Formula & Symmetry & System & Method & Remark & Result \\
\hline
PdIr$_{2}$Fe & No. 160 & (11-20)-oriented surface, 5.4 Å slab & DFT-PBEsol & - & mean distance to the closest neighbouring atom 2.508 Å; extent of the slab's atomic coordinates along the surface normal 4.206 Å; minimum interatomic distance 2.410 Å \\
Sn$_{5}$Ge$_{3}$Si$_{6}$ & No. 1 & neutral Sn-on-Si antisite (SnSi) (next to 2 Ge, 1 Si and 1 Sn), 28-atom simulation cell & DFT (r2SCAN) & - & mean outward NN displacement Δr around the defect 0.167 Å; maximum change in position of a host atom 0.182 Å \\
In$_{5}$PAs$_{3}$Sb & No. 44 & (100)-oriented surface, 8.7 Å slab & hybrid DFT (HSE06) & - & calculated smallest direct gap 1.255 eV \\
strontium hexafluorogermanate (SrGeF$_{6}$) & No. 166 & - & optB88-vdW & - & isotropic shear modulus μ (Hill approximation) 26.77 GPa; VRH-averaged elastic modulus E 71.00 GPa; elastic modulus C$_{11}$ 94.41 GPa; elastic modulus C$_{12}$ 57.16 GPa; elastic modulus C$_{13}$ 38.01 GPa \\
CaLa2Pd2 & P4/mbm & (101) surface, 12.7 Å film & r2SCAN+SOC & - & calculated band gap 0.00 eV \\
tantalum pentoxide (Ta$_{2}$O$_{5}$) & No. 59 & Pt incorporated on the Ta sublattice (PtTa), with 25% platinum & r2SCAN+rVV10 & doubtful: the moment doesn't fit the electron count, so bands are partly filled on this k-mesh & total magnetic moment per cell 0.878 μB; maximum local spin moment 0.499 μB \\
AuNi$_{4}$Hf & No. 216 & Pd incorporated on the Ni sublattice (PdNi), 1 out of 16 & DFT (r2SCAN) & - & electronic density of states near the Fermi level (within about 0.4 eV) 0.666 states/eV per atom \\
α-CsReO4 & I41/amd & (001) surface, 7.3 Å film & HSE06@PBE & - & CBM depth below vacuum 2.42 eV \\
Ir$_{2}$YO$_{6}$ & No. 162 & (11-20)-oriented surface, 7.8 Å slab & MACE-MPA-0 (machine-learned potential) & not the ground state & surface energy 1.25 J/m^2 \\
WV$_{2}$B$_{6}$ & No. 191 & (10-10)-oriented surface, 13.6 Å slab & DFT (r2SCAN) & - & surface energy 2.57 J/m^2 \\
Sc$_{6}$As$_{5}$Te & No. 12 & Y incorporated on the Sc sublattice (YSc) (site 2 of 2), 1 out of 18 & PET-OMat-S (machine-learned potential) & - & energy of substitution -0.27 eV \\
HPb$_{2}$PF$_{10}$ & No. 2 & Ge incorporated on the Pb sublattice (GePb), 1 out of 4 & DD-RSH-CAM & - & calculated largest energy gap near the Fermi level 8.339 eV; calculated HOMO-LUMO gap 8.339 eV \\
ZnNiIrSr & No. 160 & - & SevenNet-0 (machine-learned potential) & - & K$_{0}$ 79 GPa \\
GaInS$_{3}$ & No. 169 & P incorporated on the S sublattice (PS) (site 2 of 3), 1 out of 18 & hybrid DFT (HSE06) & - & energy of substitution 2.19 eV \\
ordered Sr$_{0.2}$Ca$_{0.8}$O & No. 12 & S incorporated on the O sublattice (SO) (next to 4 Ca and 2 Sr), 1 out of 15 & hybrid DFT (HSE06) & - & lattice parameter along the a axis 11.57 Å; b lattice parameter 3.496 Å; unit cell dimension c 8.586 Å; doped-site bond distance d$_{avg}$, averaged over the 6 nearest neighbours 2.655 Å; per-atom volume change ΔV/V$_{0}$ 4.383 % \\
Zn$_{3}$Hf$_{2}$ & No. 63 & (001)-oriented surface, 4.2 Å slab & DFT-PBEsol & - & work function Φ 4.10 eV \\
Mn$_{4}$ScLuC$_{4}$ & No. 22 & - & MACE-MPA-0 (machine-learned potential) & - & cell volume per atom 10.9 Å³/atom \\
Sc2GaAlO6 & R-3 & - & DFT-PBEsol & - & electron effective mass 1.82 m0 \\
Al$_{3}$Ru$_{6}$Ta$_{2}$Ti & No. 164 & neutral Ru vacancy (VRu) (next to 4 Al, 1 Ta and 3 Ti), relative to the pure elements, supercell of 36 atoms & DFT (r2SCAN) & - & defect formation energy 3.01 eV \\
Zr3TiSeTe7 & P3m1 & Bi substituting for Te (site 6 of 7), 1 in 21 & HSE06+D3(BJ) & - & energy of substitution 1.61 eV \\
Bi$_{2}$PbPo$_{4}$ & No. 166 & atomically thin sheet, 2 layers thick & r2SCAN+rVV10+SOC & - & calculated band gap 0.00 eV \\
monocalcium aluminate (CaAl$_{2}$O$_{4}$) & No. 11 & - & GW (G0W0 from HSE06) & - & calculated largest energy gap near the Fermi level 8.060 eV; calculated HOMO-LUMO gap 8.060 eV \\
YLaP$_{2}$ & No. 166 & (10-10)-oriented surface, 10.6 Å slab & r2SCAN+SOC & - & ionisation energy 3.40 eV \\
SrSiS$_{3}$ & No. 221 & - & DFT (r2SCAN) & - & electronic density of states near the Fermi level (within about 0.4 eV) 0.366 states/eV per atom \\